First-principles data

compound  symmetry  functional  electron effective mass m* [m0]
rubidium indium bromide RbInBr$_2$  P4/mmm, tetragonal  r²SCAN+rVV10  0.35
gold iridium selenide AuIrSe$_4$  P2/m, monoclinic  r2SCAN  0.34